DFT results

| Compound | Case | Method | Remark | Lower limit of log10 of the uptake rate on Cu(111) over that on HfO2 (150 °C) | Lower limit of log10 of the uptake rate on Cu(111) over that on HfO2 (250 °C) | Lower limit of log10 of the uptake rate on Cu(111) over that on HfO2 (350 °C) | Upper limit of log10 of the uptake rate on Cu(111) over that on HfO2 (150 °C) | Upper limit of log10 of the uptake rate on Cu(111) over that on HfO2 (250 °C) | Upper limit of log10 of the uptake rate on Cu(111) over that on HfO2 (350 °C) |
|---|---|---|---|---|---|---|---|---|---|
| clean Cu(111) compared with amorphous HfO2 with an OH density of 6.7 nm⁻² | initial uptake of HfCl4 after the inhibitor trimethoxy(phenyl)silane (100 Pa; a full layer wherever it stays), precursor at 10 Pa | transition-state theory on r²SCAN+rVV10 (no better than guessing on published processes) | this method missed its lab check on sticking probabilities; first steps on ideal surfaces, not a film's selectivity; one patch of a glass that a learned potential made; the limits are for a further step that takes 1 s or no time; this approach missed its lab check on selectivity; uptake on HfO2 is rough | 7.5 | 4.1 | 1.8 | 10.6 | 9.6 | 9.0 |